DFT results

Formula & Case & Theory & Remark & Result \\
\hline
amorphous SiO2 with 4.1 F per nm² & C atom (bonded to 3 H and C; one of 8 alike) of intact adsorbed Hf(NEt2)4, coverage 0.69 per nm² & r²SCAN+rVV10 & one small patch, and a learned potential made the glass; the surface is metastable, as it has a lower form & carbon–hydrogen bond length 1.09 Å; interatomic distance between bonded C atoms 1.53 Å; height along the surface normal, measured from the adsorbate-free slab's topmost heavy atom 1.5 Å \\
pristine molybdenum (110) substrate & C atom (bonded to 3 H and O; one of 3 alike) of intact adsorbed Si(nPr)(OMe)3, coverage 0.65 × 10¹⁴ cm⁻² & r²SCAN+rVV10 & at best metastable, as a reacted form is lower & carbon–hydrogen bond length 1.09 Å; carbon–oxygen bond length 1.45 Å; height along the surface normal, measured from the adsorbate-free slab's topmost heavy atom 3.1 Å \\
hydroxylated β-Ga2O3(010), with 5.8 terminal OH and 5.8 bridging OH per nm² & C atom (in C4H10GaO3; bonded to 2 H, O and C) of the adsorbed product of the step O-GaEt2* + O3 → O-GaEt(CH2CH2-OOOH)* (earlier: GaEt3 binds at O-H and loses Et as C2H6), coverage 0.73 per nm² & r²SCAN+rVV10 & the product may have lower forms & carbon–hydrogen bond length 1.09 Å; carbon–oxygen bond length 1.45 Å; interatomic distance between bonded C atoms 1.51 Å; height along the surface normal, measured from the adsorbate-free slab's topmost heavy atom 1.8 Å \\
hydroxyl-covered anatase TiO$_{2}$(001) with a terminal OH density of 4.7 × 10¹⁴ cm⁻² & C atom (in C2H4O; bonded to H, O and C, and to O of the surface) of reacted MeCHO (turned into C2H5O2 (with OH from the slab, on Ti)), coverage 0.78 × 10¹⁴ cm⁻² & r²SCAN+rVV10 & the real surface's full reconstruction is left out; other products may be lower & carbon–hydrogen bond length 1.10 Å; carbon–oxygen bond length 1.41 Å; interatomic distance between bonded C atoms 1.51 Å; C(adsorbate)-O(surface) bond distance 1.42 Å; height along the surface normal, measured from the adsorbate-free slab's topmost heavy atom 1.1 Å \\
α-Al$_{2}$O$_{3}$(0001) chlorinated to 5.1 terminal Cl and 5.1 bridging OH per nm² & C atom (in C9H24HfN3; bonded to 3 H and N; one of 3 alike) of the adsorbed product of the step O-H* + Hf(NEtMe)4 → O-Hf(NEtMe)3* + HNEtMe, coverage 0.73 × 10¹⁴ cm⁻² & r²SCAN+rVV10 & the product may have lower forms & carbon–hydrogen bond length 1.09 Å; carbon–nitrogen bond length 1.48 Å; height along the surface normal, measured from the adsorbate-free slab's topmost heavy atom -0.1 Å \\
fluorinated wurtzite ZnO(10-10), with 11.9 F per nm² & C atom (bonded to 3 H and C) of intact adsorbed acetic acid, coverage 0.75 per nm² & r²SCAN+rVV10 & the surface is metastable, as it has a lower form & carbon–hydrogen bond length 1.09 Å; interatomic distance between bonded C atoms 1.48 Å; height along the surface normal, measured from the adsorbate-free slab's topmost heavy atom 1.7 Å \\
clean monoclinic HfO$_{2}$($\bar{1}$11) surface & C atom (in C9H17N2Zr; bonded to 3 H and N; 1.6 Å above the adsorbate-free surface's top heavy atom) of the adsorbed product of the step ZrCp(NMe2)3 → Zr(C5H5)(NMe2)2* + NMe2*, coverage 0.76 × 10¹⁴ cm⁻² & r²SCAN+rVV10 & the product may have lower forms & carbon–hydrogen bond length 1.10 Å; carbon–nitrogen bond length 1.47 Å \\
InP(110) (clean surface) & C atom (bonded to 3 H and Si; one of 6 alike) of intact adsorbed SiMe3(NHSiMe3), coverage 0.68 × 10¹⁴ cm⁻² & r²SCAN+rVV10 & - & carbon–hydrogen bond length 1.09 Å; carbon–silicon bond length 1.86 Å; height along the surface normal, measured from the adsorbate-free slab's topmost heavy atom 3.9 Å \\
bare Ir(111) & C atom (in C5H4; bonded to H and 2 C, and to Ir of the surface; C-C 1.42 to 1.48 Å, C-surface Ir 2.32 Å; one of 2 alike) of the adsorbed product of the step C5H5* → C5H4* + H* (earlier: Cp is adsorbed alone), coverage 0.98 per nm² & r²SCAN+rVV10 & the product may have lower forms & carbon–hydrogen bond length 1.08 Å; height along the surface normal, measured from the adsorbate-free slab's topmost heavy atom 2.3 Å \\
bare TiN(100) & C atom (in C6H14N; bonded to H, N and 2 C; one of 2 alike) of the adsorbed product of the step SiH3(NiPr2) → SiH3* + NiPr2*, coverage 0.86 per nm² & r²SCAN+rVV10 & the product may have lower forms & carbon–hydrogen bond length 1.10 Å; carbon–nitrogen bond length 1.47 Å; interatomic distance between bonded C atoms 1.53 Å; height along the surface normal, measured from the adsorbate-free slab's topmost heavy atom 3.1 Å \\
hydroxylated ($\bar{1}$11) face of monoclinic-phase ZrO$_{2}$ bearing 4.5 bridging OH groups per square nanometer & C atom (bonded to 3 H and C) of intact adsorbed butanal, coverage 0.75 × 10¹⁴ cm⁻² & r²SCAN+rVV10 & a bond of the surface opens & carbon–hydrogen bond length 1.09 Å; interatomic distance between bonded C atoms 1.52 Å; height along the surface normal, measured from the adsorbate-free slab's topmost heavy atom 3.9 Å \\